{"compound": "gas-phase reaction CH3C(O)CHCCH2 → CH3CO + CH2CCH", "method": "optB88-vdW//PBE0-D3(BJ)", "remark": "not checked against measurements", "ΔH_rxn at 298 K [kJ/mol]": 308.6}
{"compound": "gas-phase reaction NbBr4 → NbBr3 + Br", "method": "r2SCAN+rVV10//PBE0-D3(BJ)", "remark": "not checked against measurements", "ΔH_rxn at 298 K [kJ/mol]": 356.1}
{"compound": "gas-phase reaction Zr(CH3)2Cp2 → ZrCp2 + C2H6", "method": "r2SCAN-D4//PBE0-D3(BJ)", "remark": "not checked against measurements", "ΔH_rxn at 298 K [kJ/mol]": 161.3}
{"compound": "metathesis reaction NiCl2 + Al(CH3)3 → Ni(CH3)Cl + Al(CH3)2Cl in the gas phase", "method": "PBE0-D3(BJ)//ωB97X-D3(BJ)", "remark": "not checked against measurements", "heat of reaction ΔH at 298 K [kJ/mol]": -15.0}
{"compound": "gas-phase reaction GeH3(SH) → GeH2 + H2S", "method": "PBE0-D3(BJ)", "remark": "not checked against measurements", "heat of reaction at 298 K (ΔH, negative if exothermic) [kJ/mol]": 196.5, "reaction entropy at 298 K and 1 bar [J/(mol K)]": 139}
{"compound": "the gas-phase reaction Hf(N(CH3)2)4 + cyclo[NHSiH2NHSiH2] → Hf(cyclo[NSiH2NHSiH2])(N(CH3)2)3 + HN(CH3)2", "system": "second reactant: a molecular model of a silazane ring of two Si; surface modeled: silicon nitride", "method": "PBE0-D3(BJ)//ωB97X-D3(BJ)", "remark": "not checked against measurements; a structure keeps a stray imaginary mode", "heat of reaction ΔH at 298 K [kJ/mol]": -34.3}
{"compound": "metathesis reaction BCl3 + Al(C2H5)3 → BCl2CH2CH3 + Al(C2H5)2Cl in the gas phase", "method": "r2SCAN-D4//ωB97X-D3(BJ)", "remark": "not checked against measurements", "heat of reaction ΔH at 298 K [kJ/mol]": -126.2}
{"compound": "the gas-phase insertion MoO2F2 + SiH2 → MoO2(SiH2F)F", "method": "PBE0-D3(BJ)//ωB97X-D3(BJ)", "remark": "the same calculation in ωB97M-V missed its lab check on transition metals' reaction enthalpies; a species has a lower, rearranged form", "heat of reaction ΔH at 298 K [kJ/mol]": -243.6}
{"compound": "the gas-phase reaction BHCl2 → BCl + HCl", "method": "r2SCAN+rVV10//PBE0-D3(BJ)", "remark": "not checked against measurements", "ΔH_rxn at 298 K [kJ/mol]": 369.5}
{"compound": "the gas-phase reaction Rh(hfac)(chd) + H2 → RhH(chd) + Hhfac", "system": "chd: 1,3-cyclohexadiene, hfac: hexafluoroacetylacetonato", "method": "PBE0-D3(BJ)", "remark": "not checked against measurements", "heat of reaction at 298 K (ΔH, negative if exothermic) [kJ/mol]": 191.5, "reaction entropy at 298 K and 1 bar [J/(mol K)]": 85}
{"compound": "the gas-phase reaction MoO2Br2 + Si(NH2)(OSiH3)3 → MoO(NHSi(OSiH3)3)(OH)Br2", "system": "second reactant: a molecular model of an amino group on oxide; surface modeled: silicon oxynitride", "method": "PW6B95-D3(BJ)//ωB97X-D3(BJ)", "remark": "not checked against measurements; the new group bends back onto the metal, which a surface may not allow", "heat of reaction ΔH at 298 K [kJ/mol]": -16.7}
{"compound": "gas-phase reaction InH3 + H2S → InH2(SH) + H2", "method": "ωB97M-V//PBE0-D3(BJ)", "remark": "not checked against measurements", "heat of reaction at 298 K (ΔH, negative if exothermic) [kJ/mol]": -80.2, "ΔGr at 298 K and 1 bar [kJ/mol]": -76, "ΔGr at 500 K and 1 bar [kJ/mol]": -74, "ΔGr at 700 K and 1 bar [kJ/mol]": -73}
{"compound": "gas-phase reaction Co(iPr-amd)2 + H2O → Co(OH)(iPr-amd) + HiPr-amd", "system": "iPr-amd: N,N'-diisopropylacetamidinato", "method": "ωB97M(2)//PBE0-D3(BJ)", "remark": "not checked against measurements", "heat of reaction at 298 K (ΔH, negative if exothermic) [kJ/mol]": 73.6}
{"compound": "the gas-phase reaction Hf(MeCp)2(CH3)2 + cyclo[NHSiH2NHSiH2] → Hf(cyclo[NSiH2NHSiH2])(MeCp)2(CH3) + CH4", "system": "second reactant: a molecular model of a silazane ring of two Si; surface modeled: silicon nitride", "method": "PW6B95-D3(BJ)//ωB97X-D3(BJ)", "remark": "not checked against measurements; a structure keeps a stray imaginary mode", "heat of reaction ΔH at 298 K [kJ/mol]": -146.1}
{"compound": "gas-phase reaction Zr(MeCp)2Me(OMe) + HF → Zr(MeCp)2MeF + MeOH", "method": "r2SCAN-D4//PBE0-D3(BJ)", "remark": "not checked against measurements", "heat of reaction at 298 K (ΔH, negative if exothermic) [kJ/mol]": -52.8}
{"compound": "protonolysis reaction SiH2I2(g) + N2H4(g) → SiHI2NHNH2(g) + H2(g)", "method": "r2SCAN-D4//ωB97X-D3(BJ)", "heat of reaction ΔH at 298 K [kJ/mol]": -64.3}